First-principles data

Within DFT (r2SCAN), a neutral Mo vacancy (site 4 of 5) in W3Mo5N8 (Pm) (32-atom cell, from the pure elements) is found to have an E_form of 0.56 eV.

A neutral oxygen interstitial (Oᵢ) in monoclinic C₅HfTa₄ (No. 12) (30-atom supercell, elemental reference states) was studied in DFT (PBE) (remark: doubtful: it includes the strain energy of another functional's geometry), where its E_form equals 2.35 eV.

Within PET-OMat-S (machine-learned potential), a neutral Si vacancy (site 1 of 2) in GdScSi2 (Amm2) (28-atom cell, from the pure elements) is found to have an E_form of 2.21 eV.

A neutral sulfur-on-selenium antisite defect (S(Se)) in tetragonal ordered CdS₀.₅Se₀.₅ (No. 123) (32-atom supercell, elemental reference states) was studied in PBE+D3 (remark: doubtful: it includes the strain energy of another functional's geometry), where its E_form equals -0.30 eV.

A neutral platinum-on-tellurium antisite defect (Pt(Te)) in rhombohedral PtTe (No. 166) (28-site supercell, μ_Pt at the Pt-rich limit) was studied in rev-vdW-DF2, where its E_form equals 1.50 eV.

Within DFT (PBEsol), a neutral missing gold atom (V(Au)) in a sheet of AuInSe₂ (36-atom supercell, elemental reference states) (remark: doubtful: it includes the strain energy of another functional's geometry) is found to have an E_form of -1.02 eV.

Within DFT (PBE), a neutral missing indium atom (V(In)) in tetragonal ordered In₀.₅Al₀.₅P (No. 115) (32-atom supercell, elemental reference states) (remark: doubtful: it includes the strain energy of another functional's geometry) is found to have an E_form of 3.94 eV.

A neutral germanium interstitial (Geᵢ) in orthorhombic ordered PtGe₀.₅Si₀.₅ (No. 26) (32-atom supercell, elemental reference states) was studied in DFT (PBEsol), where its E_form equals 3.90 eV.

Within vdW-DF-C09, a neutral missing aluminum atom (V(Al)) in trigonal AlIn₂P₃ (No. 156) (24-atom supercell, elemental reference states) (remark: doubtful) is found to have an E_form of 4.48 eV.

Within DFT (PBEsol), a neutral Mg interstitial in MgZn3O4 (P3m1) (32-atom cell, from the pure elements) (remark: doubtful: the cell, or its vacuum, may be too small for this result) is found to have an E_form of 1.63 eV.

Within DFT (PBEsol), a neutral Si vacancy (next to 1 Ge and 3 Si) in GeSi2 (P3m1) (24-atom cell, Ge-rich) is found to have an E_form of 3.04 eV.

Within MACE-MPA-0 (machine-learned potential), a neutral gallium-on-aluminum antisite defect (Ga(Al)) (site 3 of 3) in monoclinic ordered Al₁.₅Ga₀.₅O₃ (No. 8) (30-atom supercell, elemental reference states) is found to have an E_form of 2.84 eV.

A neutral missing tungsten atom (V(W)) in monoclinic ordered W₀.₅Mo₀.₅Te₂ (No. 11) (24-atom supercell, elemental reference states) was studied in PBE+D3(BJ), where its E_form equals 1.77 eV.

A neutral missing sulfur atom (V(S)) (site 3 of 3) in trigonal MoS₃SeTa (No. 156) (24-atom supercell, elemental reference states) was studied in DFT-LDA (remark: doubtful: it includes the strain energy of another functional's geometry), where its E_form equals 3.11 eV.

Within DFT-LDA, a neutral missing tellurium atom (V(Te)) (site 5 of 6) in a sheet of Bi₂InSbTe₆ (20-atom supercell, elemental reference states) (remark: doubtful: it includes the strain energy of another functional's geometry) is found to have an E_form of 0.99 eV.

A neutral As vacancy in GaAlPAs (R3m) (28-atom cell, from the pure elements) was studied in revTPSS (remark: doubtful: it includes the strain energy of another functional's geometry), where its E_form equals 3.57 eV.